First-principles data

U2SbN2 (P-3m1) by SevenNet-0 (machine-learned potential) → shear modulus (Hill average) 41.30 GPa, Young's modulus (Hill average) 108.9 GPa, elastic constant C11 169.0 GPa, elastic constant C12 100.1 GPa, elastic constant C13 55.13 GPa, elastic constant C33 151.4 GPa
Zr2TiMoN4 (P2/m) by PET-MAD-S 1.6 (machine-learned potential) → shear modulus (Hill average) 127.4 GPa, Young's modulus (Hill average) 326.3 GPa, Poisson's ratio (Hill average) 0.280, longitudinal speed of sound in a polycrystal 7.576 km/s, transverse speed of sound in a polycrystal 4.185 km/s, elastic Debye temperature 626.0 K
CaLa2GeO6 (R-3) by MACE-MPA-0 (machine-learned potential) → shear modulus (Hill average) 47.66 GPa, Young's modulus (Hill average) 125.4 GPa, elastic constant C11 203.9 GPa, elastic constant C12 75.83 GPa, elastic constant C13 63.00 GPa, elastic constant C33 207.0 GPa
Rb3KCd2Pb2 (Pm) by DFT (PBEsol) → shear modulus (Hill average) 6.64 GPa, Young's modulus (Hill average) 16.94 GPa, Poisson's ratio (Hill average) 0.274, longitudinal speed of sound in a polycrystal 2.110 km/s, transverse speed of sound in a polycrystal 1.177 km/s, elastic Debye temperature 113.7 K
potassium pentaselenide (C2/m) by MACE-MPA-0 (machine-learned potential) → shear modulus (Hill average) 6.03 GPa, Young's modulus (Hill average) 16.22 GPa, Poisson's ratio (Hill average) 0.344, longitudinal speed of sound in a polycrystal 2.639 km/s, transverse speed of sound in a polycrystal 1.286 km/s, elastic Debye temperature 137.3 K
HfFeH (Pmma) by SevenNet-l3i5 (machine-learned potential) → shear modulus (Hill average) 50.28 GPa, Young's modulus (Hill average) 137.3 GPa, Poisson's ratio (Hill average) 0.365, longitudinal speed of sound in a polycrystal 4.452 km/s, transverse speed of sound in a polycrystal 2.051 km/s, elastic Debye temperature 310.3 K
CoSnCl6 (R-3) by DFT (PBEsol) → shear modulus (Hill average) 21.92 GPa, Young's modulus (Hill average) 53.17 GPa, elastic constant C11 50.66 GPa, elastic constant C12 9.79 GPa, elastic constant C13 23.56 GPa, elastic constant C33 74.85 GPa
CaPtP6 (C2/m), constrained to the SrPtP6 lattice by DFT (PBEsol) → shear modulus (Hill average) 23.91 GPa, Young's modulus (Hill average) 59.79 GPa, Poisson's ratio (Hill average) 0.251, longitudinal speed of sound in a polycrystal 4.137 km/s, transverse speed of sound in a polycrystal 2.387 km/s, elastic Debye temperature 286.8 K